{"compound": "interstitial H at the asymmetric 70° grain boundary (10 -6 -4 1)/(8 -6 -2 -9) in hcp Ru", "system": "site ranked 14 of 112 from the most stable by a learned potential, 0.99 solute atoms per nm²", "method": "DFT (r2SCAN)", "remark": "not checked against measurements", "segregation energy, E_seg = E(segregated) − E(most stable site in bulk Ru) [eV]": -0.27}